Computed values

Task: estimate the DFT (PBE) result for Mn5Ni2O12 in P-1.
Answer: net magnetic moment 0.58 μB per atom

Q: What does HSE06+D3 give for SnZrSe3 in Pnma?
A: The net magnetic moment is 0.00 μB per atom.

Q: What does r2SCAN meta-GGA give for Ga2KF7 in I4/mmm?
A: The net magnetic moment is 0.00 μB per atom.

Task: estimate the r2SCAN meta-GGA result for LiLa2Zn2 in P4/mbm.
Answer: net magnetic moment 0.00 μB per atom

Task: estimate the r2SCAN+D4 result for ZrI3 in P-62c.
Answer: net magnetic moment 0.00 μB per atom

Task: estimate the r2SCAN meta-GGA result for Mg4Li4Ge3 in P-3m1.
Answer: net magnetic moment 0.00 μB per atom

Q: What does r2SCAN meta-GGA give for Ba4Ta2O9 in P63/mmc?
A: The net magnetic moment is 0.00 μB per atom.

Task: estimate the r2SCAN meta-GGA result for OsReThP2 in I-4m2.
Answer: net magnetic moment 0.00 μB per atom